| Formula | Symmetry | Case | Functional | Remark | Result |
|---|---|---|---|---|---|
| α-Al2O3 (0001) (hydroxylated, bridging OH: 15.3 nm⁻²) | - | C atom (in a molecule with no bond to the surface; bonded to 3 H and C; one of 2 alike) of intact adsorbed 3-hexyne, coverage = 0.73/nm2 | r2SCAN ΔSCF on r2SCAN+rVV10 geometries | - | C 1s binding energy (referenced to the vacuum level of the adsorbate-free surface, calibrated to one measured line) 289.63 eV |
| reaction Al(Me-amd)I* → AlI* + Me-amd* on Al/Cu-terminated η2-CuAl(001) (axes b < c < a) | - | Me-amd: N,N'-dimethylacetamidinate | harmonic transition-state theory on r2SCAN+rVV10//rev-vdW-DF2 | the same calculation in rev-vdW-DF2 missed its lab check on barriers; the saddle has no imaginary mode on a rigid slab | base-10 logarithm of the forward reaction rate constant in s⁻¹ at 200 °C 2.1; base-10 logarithm of the forward reaction rate constant in s⁻¹ at 300 °C 4.1; base-10 logarithm of the forward reaction rate constant in s⁻¹ at 400 °C 5.6; 300 °C reverse rate constant per site at unit coverages, log10(k/s⁻¹) 6.9 |
| beta-Si3N4 (0001) (clean surface) | - | surface Si atom (bonded to H and 3 N; 0.2 Å below the adsorbate-free surface's top heavy atom; one of 2 alike) beside reacted GeH4 (split into GeH3 (on N and Si) and H (on Si)), coverage = 0.67/nm2 | PBEsol ΔSCF on r2SCAN+rVV10 geometries | its lab check passed, but had no case like this; the surface is metastable, as it has a lower form; other products may be lower | Si 2p3/2 binding energy (referenced to the vacuum level of the adsorbate-free surface, calibrated to one measured line) 107.06 eV; ΔEB(Si 2p3/2) relative to the substrate line 0.33 eV |
| SiClF* → SiCl* + F* on Si-terminated ZrSi2(021) (c < a < b) | - | - | rev-vdW-DF2 | - | breaking F-Si bond distance at the TS 2.20 Å; magnitude of the imaginary vibrational wavenumber at the saddle point, slab kept rigid 147 cm⁻¹; net atomic Bader charges summed over the adsorbate in the transition state -0.70 e; change in forward activation energy on including zero-point energy -0.03 eV |
| amorphous indium gallium zinc oxide (In:Ga:Zn = 2:2:1 in atomic ratio) with interstitial fluorine | - | charge state -1, F⁻ ion bound to Zn (2.00 Å), In (2.20 Å) and In (2.47 Å) | r²SCAN | a learned potential made the glass | highest harmonic vibrational frequency of the defect atoms (host fixed) 375 cm⁻¹; QTAIM charge of that F atom -0.80 e |
| a-Al2O3/β-Ga2O3(-201) | - | O atom (bonded to 4 Ga at 1.90 to 2.19 Å; 4.8 Å from the defect's centre; 3.5 Å into the β-Ga2O3 from the interface) at an O vacancy (charge +2; 3.1 Å into the β-Ga2O3 from the interface) in a stack | HSE06 ΔSCF | atoms' shifts narrowly missed their lab check; one small model of the interface; the glass has partly ordered | core-level O 1s binding-energy shift relative to the mean line inside the β-Ga2O3 without the defect 0.64 eV |
| amorphous In-Ga-Zn oxide (In:Ga:Zn = 1:1:4) | - | In atom (with a share of the trapped electrons; neighbours O at 2.16, 2.20, 2.29, 2.40 and 2.55 Å; nearest metal Zn at 2.65 Å; 5.23 Å from the defect) at interstitial H (charge -1; as a hydroxyl; nearest metals Ga at 2.4 Å, Ga at 2.6 Å, Ga at 2.6 Å, Zn at 2.7 Å and Zn at 2.8 Å) | LAK on r2SCAN geometries | such values missed their lab check, which had only other elements; a learned potential made the glass; it may ionize in a larger cell; metals trap two of the electrons, and in HSE06 such forms are almost never as stable as charge +1; includes a lasting rearrangement of the glass | QCC C_Q for In-115 -264 MHz; EFG asymmetry parameter η 0.55 |
| cubic aluminum arsenide AlAs | F-43m | As PKA, 4-fold coordinated by Al, 144 atoms in the cell, 0 K, knock-on direction ≈3° from [111] and 68° from an outward bond vector, Al atom 4.2 Å ahead and 2.1 Å off that line, one run with recoil energy 14.3 eV | r²SCAN | not checked against measurements | stored energy of the relaxed damage 5.15 eV |
| zinc-blende ZnTe | - | Si on the Te site, defect charge -2, conc. 1E20 cm-3, temp. 300 K, relaxation-time approx., w/o free-carrier scattering | HSE06 (partly with r2SCAN force constants) + T-matrix and Boltzmann transport | the same calculation in r2SCAN missed its lab check on dopants that give free carriers; the defect's scattering is probably a little low; the change in the bonds probably reaches beyond the atoms calculated | ν at 50% cumulative κL 0.90 THz; phonon MFP Λ at κ_cum/κL = 50% 440 nm |
| amorphous indium gallium zinc oxide with an atomic ratio of In:Ga:Zn = 1:2:1 | - | O atom (bonded to 2 In and 1 Ga at 1.85 to 2.11 Å), quenched structure 6, no defects | LAK on r2SCAN geometries | such values missed their lab check; a learned potential made the glass | NQCC C_Q for ¹⁷O 3.50 MHz |
| zinc blende Zn0.67Mg0.33O doped with Sc on 12.5% of cation sites, charge-compensated by cation vacancies on 6.25% of cation sites | - | unstressed, disorder represented by a single Zn23Mg16Sc6O48 quasirandom cell | HSE06 on r2SCAN+rVV10 geometries | not checked against measurements | energy difference from the wurtzite phase, E − E_wurtzite 20.9 meV per formula unit |
| lone H adatom on bare anatase TiO2(101) | - | - | r2SCAN+rVV10 | - | distance to the closest O atom at the energetically most favorable site 0.97 Å; elevation above the unadsorbed surface's outermost atom at the energetically lowest site 0.56 Å; Bader charge q in the most favorable site 0.61 e; size of the adatom's Hirshfeld spin moment at its lowest-energy binding site 0.00 μB |
| atomic H adsorbed on Ni/Si-terminated NiSi(111) precovered with 1.3 (EtCp) per nm² | - | 1.54 nm² cell | rev-vdW-DF2 | this method missed its lab check on clean surfaces; the clean surface's cell may differ in width | ΔΔE_ads vs. clean surface (positive = weaker binding) -0.01 eV |
| surface reaction SiHCl3_ad → SiHCl2_ad + Cl_ad on Si-terminated MoSi2(112) (tetragonal phase) in the presence of 6.5 coadsorbed Br per nm² | - | slab cell with a surface area of 1.24 nm² | optB88-vdW//rev-vdW-DF2 | the same calculation in rev-vdW-DF2 missed its lab check on clean surfaces' barriers; the layer has a lower arrangement that the search missed; the barrier may be too high, as the path starts above the reactants' lowest state; the surface itself rearranges; counts from the reactant's rearranged layer; the top may be too high, as its layer is in a higher form than the reactant's | apparent activation barrier, referenced to the gas-phase reactant 1.87 eV |
| Mn in fcc Ir (at the Σ3 (111)[1-10] coherent twin STGB) | - | on Ir sites, solute coverage 5.21 atoms/nm² | PBEsol | - | local magnetic moment on the Mn solute 2.40 μB |
| hydroxylated hexagonal La2O3(0001), with 10.0 OH per nm² | - | band of the O-H stretch of weakly hydrogen-bonded OH bonded to three La (the lower in wavenumber of 2 such; one mode per cell) at the reacting site after the step O-H* + HfCl4 → O-HfCl3* + HCl, 1.2 nm² cell | PBEsol | one of several forms of this termination; the product may have lower forms | mean bond length ⟨r⟩ of the stretching bonds 0.984 Å |
| In-Zn-O in the amorphous phase (In:Zn at. ratio 5:1) | - | O atom (neighbours In at 2.03 Å (which has 5 O), In at 2.06 Å (5 O), In at 2.12 Å (5 O)), quenched structure 5, no defects | HSE06 ΔSCF on r2SCAN geometries | not checked against measurements; a learned potential made the glass | core-electron binding energy shift ΔCEBE of O 1s from the O mean in the defect-free film -0.03 eV |
| aqueous H2O2 etch step on an oxidized Ti nitride surface (cluster TiF3-NH2, Ti-N bond broken, O-O bond kept) | - | extra explicit waters: 3, etchant: 1 M, path: new group binds to the metal first | ωB97M-V/C-PCM//B3LYP-D4 | this method missed its lab check; the change with temperature is unreliable; the metal has fewer neighbors than in many solids, so may react far more easily than its film; the metal may hold too few waters; ωB97M-V's barriers on metals are below measured ones | lg(k/s⁻¹) per bond from Eyring theory at 80 °C and c(etchant) = 1 mol/L 6.9 |
| (0001) slab in vacuum with 6 cation layers cleaved from bulk wurtzite AlN (space group P6_3mc) | - | 3 H⁺ on the negative surface balanced by as many NH2⁻ on the positive surface, adsorbed in a 33 Å² (2×2) cell | LDA on r2SCAN+rVV10 geometries | not checked against measurements; the bare film is only metastable | reaction energy relative to the bare film per pair of charges added to the surfaces, with uptake of NH3 (negative if favorable) -4.532 eV |
| bixbyite In2O3 | Ia-3 | Mg on In's site next to interstitial F, charge -1, spin 1/2, on the In site with 6 O at a mean 2.18 Å, about C1 symmetry, nucleus: In with 6 O at 2.15 to 2.28 Å and 1 F at 2.16 Å, 2.18 Å from the atom with the most spin | HSE06 | a lower, rearranged state exists; the isotropic part lacks core polarization | principal ¹¹⁵In hyperfine coupling constant of smallest magnitude -78.1 MHz; ¹¹⁵In A-tensor principal component (middle in magnitude) -79.4 MHz; largest-magnitude principal component of the indium-115 hyperfine interaction -83.8 MHz |
| Ta atom inserted into amorphous Si2N2O | - | q = +2, midgap Fermi level, mean over the most stable site in each supercell | PBEsol on r2SCAN geometries | not checked against measurements; a learned potential made the glass; the guest binds to a flaw of the glass in some cells; this method may prefer other sites | E_sol vs. bulk Ta 3.03 eV; solution energy referenced to the isolated Ta atom -5.90 eV |
| amorphous indium gallium zinc oxide with an atomic ratio of In:Ga:Zn = 2:1:1 | - | Zn atom (bonded to 5 O; 3.93 Å from the defect) at an O vacancy (charge +2; the missing O was bonded to 3 In and 1 Zn; nearest metals In at 2.2 Å, In at 2.4 Å, In at 2.4 Å, Zn at 2.9 Å and Ga at 3.5 Å) | r²SCAN | such values missed their lab check; a learned potential made the glass; includes a lasting rearrangement of the glass | ⁶⁷Zn quadrupole coupling constant (C_Q) -16.6 MHz; EFG asymmetry parameter η 0.88 |
| Al4Sb3As | P-43m | Te on Sb's site, an ordered alloy | DD-RSH-CAM | this method missed its lab check | highest stable charge state 1 e; lowest stable charge state 0.00 e |
| AlCl3* → AlCl2* + Cl* on Al/Ru-terminated RuAl(110) | - | - | harmonic transition-state theory on rev-vdW-DF2 | this method missed its lab check on barriers; it probably has a faster way to split | base-10 logarithm of the forward reaction rate constant in s⁻¹ at 200 °C 11.6; base-10 logarithm of the forward reaction rate constant in s⁻¹ at 300 °C 11.8; base-10 logarithm of the forward reaction rate constant in s⁻¹ at 400 °C 11.9; 300 °C reverse rate constant per site at unit coverages, log10(k/s⁻¹) 11.6; log10 of the probability of reaction per surface impingement from the gas at 300 °C 0.0 |